Computed values

1. monoclinic C4H5CdClN2O3 (space group P2_1/c): hybrid DFT (HSE06) computed band-gap energy 5.35 eV
2. Rb6PaO6 (space group R-3): DFT (r2SCAN) Vzz(Rb) -10.5 ×10²¹ V/m², EFG asymmetry parameter η at the Rb site 0.79, Rb quadrupolar coupling magnitude 33.7 MHz, highest ν_NQR(Rb) 18.5 MHz, Vzz(O) 3.54 ×10²¹ V/m², EFG asymmetry parameter η at the O site 0.19